DFT results

1. BaCaAl (I4mm): r2SCAN log moment slope with log volume 0.84, hydrostatic bulk modulus 19.6 GPa
2. KCu(HSeO3)2Br (P2/c): r²SCAN+U field gradient Vzz (Se) -38.2 ×10²¹ V/m², field gradient's asymmetry (Se) 0.28, field gradient Vzz (Br) 8.76 ×10²¹ V/m², field gradient's asymmetry (Br) 0.56, quadrupole coupling size (Br) 65.4 MHz, highest NQR line (Br) 34.4 MHz
3. CsK3Sb2O5 (Cm): r2SCAN electron density of states mass 3.7 m_e, effective density of conduction states at 300 K 1.8e+20 per cm³, distance to the next conduction band 0.06 eV, hole mass 3.5 m_e, hole density of states mass 4.6 m_e, effective density of valence states at 300 K 2.4e+20 per cm³
4. CsGdMo2O8 (P2/c): r2SCAN mean electron effective mass 3.30 electron masses
5. Sc2Zn16Ge (R3m): r2SCAN permittivity at 633 nm (ε1) 1.2, permittivity at 633 nm (ε2) 31
6. Y5In2As (I4/mcm): r2SCAN quadrupole coupling size (As) 65.1 MHz, highest NQR line (As) 32.5 MHz
7. CrVWO6 (P-31c): r²SCAN+U net magnetic moment 0.56 μB per atom
8. Ba3Ni4Ge4 (Immm): r2SCAN states at the Fermi level per eV per atom of its element (Ba 5d) 0.48, states at the Fermi level per eV per atom of its element (Ni 3d) 0.65, states at the Fermi level per eV per atom of its element (Ge 4s) 0.029, states at the Fermi level per eV per atom of its element (Ge 4p) 0.62
9. Sc2RhPdGa4 (Amm2): r2SCAN interband ε2 (3 eV) 13, interband ε2 (5 eV) 8.7
10. SrFe4Al8 (I4/mmm): r2SCAN permittivity at 633 nm (ε1) 2.4, permittivity at 633 nm (ε2) 17
11. Fe5Co2 (C2/m): r2SCAN mean Bader basin volume (Fe) 11.4 Å³, mean Bader basin volume (Co) 11.7 Å³
12. Zn7Ga3 (P-1): r2SCAN interband ε2 (0.5 eV) 84, interband ε2 (0.75 eV) 75, interband ε2 (1 eV) 60, interband ε2 (1.25 eV) 49, interband ε2 (1.5 eV) 39, interband ε2 (2 eV) 35
13. Sr3RhIn3Sn2 (P-62m): r2SCAN plasma frequency 3.26 eV, rms Fermi velocity 3.89 ×10⁵ m/s, resistivity times mean free path 21.6 ×10⁻¹⁶ Ω m², lowest plasma frequency 2.64 eV, highest plasma frequency 3.53 eV, resistivity times mean free path along best axis 19.8 ×10⁻¹⁶ Ω m²
14. SrAg2Zn (Cmcm): r2SCAN permittivity at 633 nm (ε1) -15, permittivity at 633 nm (ε2) 13
15. K2RaNb2O7 (I4/mmm): r2SCAN electrons per atom (filled shells, K 3p) 6.0, band centre from the valence band top (filled shells, K 3p) -12.09 eV, electrons per atom (filled shells, Nb 4d) 2.6, band centre from the valence band top (filled shells, Nb 4d) -3.57 eV, electrons per atom (filled shells, O 2p) 5.0, band centre from the valence band top (filled shells, O 2p) -2.18 eV
16. CuPt2RhO6 (Cmmm): r²SCAN+U states at the Fermi level per eV per atom of its element (Cu 3d) 0.51, states at the Fermi level per eV per atom of its element (Pt 5d) 0.17, states at the Fermi level per eV per atom of its element (Rh 4d) 1.68, states at the Fermi level per eV per atom of its element (O 2p) 0.14
17. BaAgSb2 (P4/nmm): r²SCAN+rVV10 states at the Fermi level per eV per atom of its element (Ba 5d) 0.51, states at the Fermi level per eV per atom of its element (Ag 4d) 0.26, states at the Fermi level per eV per atom of its element (Sb 5s) 0.019, states at the Fermi level per eV per atom of its element (Sb 5p) 1.06
18. C14H14F6N2O6S2 (P-1): r²SCAN+rVV10 hole mass (at 11° from b) 6.3 m_e, hole mass (at 18° from the normal to the ab plane) 11 m_e, hole mass (at 15° from the normal to the bc plane) 24 m_e
19. RbTlMnCl4 (P21/m): r²SCAN+U+rVV10 nearest neighbours (Mn–Cl) 2.33 Å, nearest neighbours (Tl–Cl) 3.12 Å, nearest neighbours (Rb–Cl) 3.21 Å
20. K2Li2PaSe4 (C2/m): r²SCAN+rVV10 largest spin moment within a sphere 0.98 μB
21. LaFeGe2 (P-1): r2SCAN net magnetic moment 0.00 μB per atom
22. Li2H4TeO6 (C2/c): r²SCAN+rVV10 electron mass within layers 0.58 m_e, electron density of states mass 0.55 m_e, effective density of conduction states at 300 K 1e+19 per cm³, distance to the next conduction band 1.31 eV, hole mass 6.1 m_e, hole mass within layers 5.4 m_e
23. SrYMgIn (P4mm): r2SCAN field gradient Vzz (Sr) -2.79 ×10²¹ V/m², field gradient's asymmetry (Sr) 0.00, quadrupole coupling size (Sr) 20.6 MHz, highest NQR line (Sr) 3.43 MHz, field gradient Vzz (Y) 4.93 ×10²¹ V/m², field gradient's asymmetry (Y) 0.00
24. Sr3CaSe4 (Cmmm): r²SCAN+rVV10 mean electron effective mass 0.41 electron masses